r²SCAN with HSE06 band edges run on ZnBeGe2N4 (space group I-4), antimony-on-germanium substitution (SbGe), 2d (0, 0.5, 0.75), μ_i fixed by equilibrium with the decomposition products finished: formation energy with Fermi level in mid gap = 2.40 eV